Task: estimate the r²SCAN result for Ir4ZrLa2Ge3 (P-4m2).
Answer: interband ε2 (3 eV) 17 and interband ε2 (5 eV) 11

Q: What does r²SCAN give for Ba2SrAg (P4mm)?
A: The mean Bader charge (Ba) is 0.44 e, the mean Bader charge (Sr) is 0.72 e and the mean Bader charge (Ag) is -1.60 e.

Q: What does r²SCAN give for AgN2Br (Amm2)?
A: The r2SCAN gap without the coupling is 2.41 eV.

Task: estimate the r²SCAN+U result for MoWCa2O6 (C2/m).
Answer: other spins edge below the valence band top 0.56 eV and other spins edge above the conduction band bottom 0.68 eV

Task: estimate the r²SCAN+rVV10 result for Ca4Sb3 (Pbam).
Answer: distance to the next valence band 0.00 eV

Task: estimate the r²SCAN result for Ga3Ni12Mn (P4/mmm).
Answer: resistivity times mean free path along worst axis 19.1 ×10⁻¹⁶ Ω m² and spin polarisation of current 32 %

Task: estimate the r²SCAN result for TaFeGa (P-62m).
Answer: nearest neighbours (Fe–Ga) 2.49 Å and nearest neighbours (Ta–Fe) 2.66 Å

Task: estimate the r²SCAN+rVV10 result for Pa2RaS5 (I4/mcm).
Answer: states at Fermi level with spin-orbit coupling 0.47 per eV per atom